Simulation summary

| Crystal | Space group | System | Method | Remark | Result |
|---|---|---|---|---|---|
| CdMn2TiO6 | R3 | on the lattice of CdMn2SnO6 | PBEsol+DMFT | - | largest lasting magnetic moment of any d shell in the paramagnetic regime 4.816 μB; largest instantaneous d-shell magnetic moment 4.834 μB |
| cubic NbAgCo₄ | F4̄3m, No. 216 | - | PBEsol+DMFT | - | largest lasting magnetic moment of any d shell in the paramagnetic regime 0.438 μB; largest instantaneous d-shell magnetic moment 1.758 μB; quasiparticle mass enhancement 1.745 |
| anti-CdI2-type Ti2O | P-3m1 | +3% shear strain between [11-20] and [1-100] | PBEsol+DMFT | - | largest lasting magnetic moment of any d shell in the paramagnetic regime 0.068 μB; largest instantaneous d-shell magnetic moment 1.576 μB; quasiparticle mass enhancement 1.222 |
| monoclinic Fe₂RuCo₃Ga₆ | C2/m, No. 12 | - | PBEsol+DMFT | doubtful: the result may owe much to the strain of another method's geometry | largest lasting magnetic moment of any d shell in the paramagnetic regime 0.831 μB; largest instantaneous d-shell magnetic moment 1.884 μB; quasiparticle mass enhancement 1.906 |
| trigonal Ta₂Mo | P3̄m1, No. 164 | - | PBEsol+DMFT | - | largest lasting magnetic moment of any d shell in the paramagnetic regime 0.078 μB; largest instantaneous d-shell magnetic moment 1.732 μB; quasiparticle mass enhancement 1.032 |
| orthorhombic Y₂Co₂Ga | Immm, No. 71 | - | PBEsol+DMFT | - | largest lasting magnetic moment of any d shell in the paramagnetic regime 0.242 μB; largest instantaneous d-shell magnetic moment 1.454 μB; quasiparticle mass enhancement 1.348 |
| tetragonal NbVCl₆ | I4/mmm, No. 139 | - | PBEsol+DMFT | not the ground state | largest lasting magnetic moment of any d shell in the paramagnetic regime 2.859 μB; largest instantaneous d-shell magnetic moment 2.984 μB |
| tetragonal Co₄Ga₃Ge | P4/mmm, No. 123 | - | PBEsol+DMFT | - | largest lasting magnetic moment of any d shell in the paramagnetic regime 0.308 μB; largest instantaneous d-shell magnetic moment 1.381 μB; quasiparticle mass enhancement 1.581 |
| orthorhombic ZrV₂O₄ | Imma, No. 74 | on the lattice of TiV2O4 | PBEsol+DMFT | - | largest lasting magnetic moment of any d shell in the paramagnetic regime 2.862 μB; largest instantaneous d-shell magnetic moment 2.957 μB |
| orthorhombic BaRh₂GeAs | Fmm2, No. 42 | - | PBEsol+DMFT | - | largest lasting magnetic moment of any d shell in the paramagnetic regime 0.040 μB; largest instantaneous d-shell magnetic moment 1.190 μB; quasiparticle mass enhancement 1.054 |
| NiSe2 | P-3m1 | - | PBEsol+DMFT | - | largest lasting magnetic moment of any d shell in the paramagnetic regime 0.072 μB; largest instantaneous d-shell magnetic moment 1.005 μB; quasiparticle mass enhancement 1.131 |
| Fe4SbAs | Imma | - | PBEsol+DMFT | - | largest lasting magnetic moment of any d shell in the paramagnetic regime 2.146 μB; largest instantaneous d-shell magnetic moment 2.510 μB |
| tetragonal MoZn₂Ga | P4/mmm, No. 123 | - | PBEsol+DMFT | - | largest lasting magnetic moment of any d shell in the paramagnetic regime 0.377 μB; largest instantaneous d-shell magnetic moment 1.747 μB; quasiparticle mass enhancement 1.305 |
| tetragonal ScTi₂Co₃ | P4/mmm, No. 123 | - | PBEsol+DMFT | - | largest lasting magnetic moment of any d shell in the paramagnetic regime 0.318 μB; largest instantaneous d-shell magnetic moment 1.617 μB; quasiparticle mass enhancement 1.442 |
| monoclinic Ti₂SSe₃ | Pm, No. 6 | - | PBEsol+DMFT | - | largest lasting magnetic moment of any d shell in the paramagnetic regime 0.069 μB; largest instantaneous d-shell magnetic moment 1.463 μB; quasiparticle mass enhancement 1.099 |
| trigonal VTiSiC₃ | P3m1, No. 156 | - | PBEsol+DMFT | - | largest lasting magnetic moment of any d shell in the paramagnetic regime 0.117 μB; largest instantaneous d-shell magnetic moment 1.658 μB; quasiparticle mass enhancement 1.110 |
| tetragonal PdPt₃Ag₂Ga₂ | I4mm, No. 107 | - | PBEsol+DMFT | - | largest lasting magnetic moment of any d shell in the paramagnetic regime 0.015 μB; largest instantaneous d-shell magnetic moment 0.695 μB; quasiparticle mass enhancement 1.004 |
| rhombohedral KCoSe₂ | R3̄m, No. 166 | - | PBEsol+DMFT | - | largest lasting magnetic moment of any d shell in the paramagnetic regime 0.016 μB; largest instantaneous d-shell magnetic moment 1.299 μB |
| monoclinic Ir₂Cu₂Rh | C2/m, No. 12 | - | PBEsol+DMFT | - | largest lasting magnetic moment of any d shell in the paramagnetic regime 0.146 μB; largest instantaneous d-shell magnetic moment 1.238 μB; quasiparticle mass enhancement 1.098 |
| WAg2Ni | Pmmm | - | PBEsol+DMFT | - | largest lasting magnetic moment of any d shell in the paramagnetic regime 0.188 μB; largest instantaneous d-shell magnetic moment 1.030 μB; quasiparticle mass enhancement 1.327 |
| monoclinic titanium monoboride | P2₁/m, No. 11 | - | PBEsol+DMFT | - | largest lasting magnetic moment of any d shell in the paramagnetic regime 0.092 μB; largest instantaneous d-shell magnetic moment 1.574 μB; quasiparticle mass enhancement 1.138 |
| tetragonal Rh₂CuAl₃ | P4/mmm, No. 123 | - | PBEsol+DMFT | - | largest lasting magnetic moment of any d shell in the paramagnetic regime 0.044 μB; largest instantaneous d-shell magnetic moment 1.106 μB; quasiparticle mass enhancement 1.054 |
| tetragonal ZrNbMn₂ | P4/mmm, No. 123 | - | PBEsol+DMFT | - | largest lasting magnetic moment of any d shell in the paramagnetic regime 0.372 μB; largest instantaneous d-shell magnetic moment 1.932 μB; quasiparticle mass enhancement 1.428 |
| Fe2CoGe | P4/mmm | -1% biaxial strain in the (100) plane | PBEsol+DMFT | - | largest lasting magnetic moment of any d shell in the paramagnetic regime 1.994 μB; largest instantaneous d-shell magnetic moment 2.416 μB |
| trigonal NiCuSb₂ | P3̄m1, No. 164 | -1% biaxial strain in the (11-20) plane | PBEsol+DMFT | - | largest lasting magnetic moment of any d shell in the paramagnetic regime 0.047 μB; largest instantaneous d-shell magnetic moment 0.957 μB; quasiparticle mass enhancement 1.093 |
| rhombohedral Li₂Ni₃Si | R3̄m, No. 166 | - | PBEsol+DMFT | - | largest lasting magnetic moment of any d shell in the paramagnetic regime 0.076 μB; largest instantaneous d-shell magnetic moment 0.964 μB; quasiparticle mass enhancement 1.382 |
| tetragonal TiZrSb | I4mm, No. 107 | - | PBEsol+DMFT | - | largest lasting magnetic moment of any d shell in the paramagnetic regime 0.231 μB; largest instantaneous d-shell magnetic moment 1.666 μB; quasiparticle mass enhancement 1.139 |
| tetragonal Ta₃Fe | P4/mmm, No. 123 | - | PBEsol+DMFT | - | largest lasting magnetic moment of any d shell in the paramagnetic regime 0.451 μB; largest instantaneous d-shell magnetic moment 1.815 μB; quasiparticle mass enhancement 1.359 |
| orthorhombic Ta₅Mo | Cmmm, No. 65 | - | PBEsol+DMFT | - | largest lasting magnetic moment of any d shell in the paramagnetic regime 0.050 μB; largest instantaneous d-shell magnetic moment 1.720 μB; quasiparticle mass enhancement 1.011 |
| tetragonal AgNi₂VS₄ | P4̄2m, No. 111 | +1.2% uniaxial strain along [110] | PBEsol+DMFT | - | largest lasting magnetic moment of any d shell in the paramagnetic regime 0.457 μB; largest instantaneous d-shell magnetic moment 1.765 μB; quasiparticle mass enhancement 1.974 |
| trigonal RhNiCu | P3m1, No. 156 | - | PBEsol+DMFT | - | largest lasting magnetic moment of any d shell in the paramagnetic regime 0.323 μB; largest instantaneous d-shell magnetic moment 1.264 μB; quasiparticle mass enhancement 1.708 |
| tetragonal Sr₂Mn₂OTe₂F₂ | I4/mmm, No. 139 | -0.5% uniaxial strain along [110] | PBEsol+DMFT | - | largest lasting magnetic moment of any d shell in the paramagnetic regime 4.788 μB; largest instantaneous d-shell magnetic moment 4.810 μB |